At the r2SCAN level, SrRu₂P₂ (space group I4/mmm) shows a plasma energy of 3.8 eV, a root mean square Fermi speed of 0.57 ×10⁶ m/s, a coupling weighted logarithmic mean phonon energy of 18 meV, a coupling weighted root mean square phonon energy of 26 meV, a lambda times mean square phonon energy of 190 meV² and a phonon energy below which half of lambda lies of 14 meV.